Calculated properties

crystal  system  functional  remark  VBM energy with the top-side vacuum level set to zero [eV]  CBM vs. vacuum (top surface) [eV]
vdW bilayer of In2S3 with α-In2Se3-type layers stacked AbBcA BaCcB and their four-coordinate sides pointing away from each other  in-plane lattice strained +2% along both axes, site letters run upward, cations lowercase and anions uppercase  rev-vdW-DF2  not checked against measurements  -5.601  -4.946